DFT results

ordered W0.5Mo0.5Te2 [Pmn2_1] by PBE+D3(BJ) -> longest distance from Mo to its first shell of neighbours 2.857 Å
ordered MoS1.25Se0.25Te0.5 [Cm], +1.5% isotropic strain within the (100) plane by rev-vdW-DF2 -> longest distance from Mo to its first shell of neighbours 2.730 Å, strain normal to the (100) plane -0.728 %
Mo4Re [C2/m], +1% biaxial strain in the (001) plane by GGA-PBEsol -> longest distance from Mo to its first shell of neighbours 2.748 Å, strain normal to the (001) plane -0.995 %
MoW2Ta [P2/m], +1.5% isotropic strain within the (001) plane by GGA-PBEsol -> longest distance from Mo to its first shell of neighbours 2.798 Å, strain normal to the (001) plane -1.253 %
Ti2TaMo3 [Cmmm] by GGA-PBEsol -> longest distance from Mo to its first shell of neighbours 3.196 Å
ordered VW0.5Mo0.5S4 [Pmm2], +3% isotropic strain within the (010) plane by PBE+D3(BJ) -> longest distance from Mo to its first shell of neighbours 2.407 Å, strain normal to the (010) plane -1.343 %
ordered W0.5Mo0.5 [Cmmm], +2% isotropic strain within the (001) plane by GGA-PBE -> longest distance from Mo to its first shell of neighbours 2.805 Å, strain normal to the (001) plane -1.759 %
Pt5Mo [Cm], +3% isotropic strain within the (001) plane by DFT-LDA -> longest distance from Mo to its first shell of neighbours 2.986 Å, strain normal to the (001) plane -3.557 %
Mo2WNbGe8 [Pmmm], uniaxially strained by -1% along [100] by GGA-PBEsol -> longest distance from Mo to its first shell of neighbours 2.776 Å, mean transverse strain 0.295 %
ordered W0.5Mo0.5O3 [Imma], pressurized to 6 GPa by r²SCAN -> longest distance from Mo to its first shell of neighbours 1.882 Å, change in volume -3.800 %
TaMo3S8 [Imm2] by r2SCAN+D3(BJ) -> longest distance from Mo to its first shell of neighbours 2.411 Å
MoTiZr2S8 [P2/m], uniaxially strained by -2% along [100] by rev-vdW-DF2 -> longest distance from Mo to its first shell of neighbours 2.463 Å, mean transverse strain 0.366 %
MoW2N3 [Amm2], -1% isotropic strain within the (001) plane by r²SCAN -> longest distance from Mo to its first shell of neighbours 2.225 Å, strain normal to the (001) plane 0.708 %
ordered W0.6Mo0.4 [C2/m], -1% isotropic strain within the (010) plane by GGA-PBE -> longest distance from Mo to its first shell of neighbours 2.757 Å, strain normal to the (010) plane 0.891 %
ordered W0.125Mo0.875 [P2/m], +1.6% isotropic strain within the (100) plane by GGA-PBE -> longest distance from Mo to its first shell of neighbours 2.782 Å, strain normal to the (100) plane -1.413 %
ordered W0.5Mo0.5SSe [Pm], -1.5% isotropic strain within the (001) plane by PBE+D3(BJ) -> longest distance from Mo to its first shell of neighbours 2.514 Å, strain normal to the (001) plane 0.847 %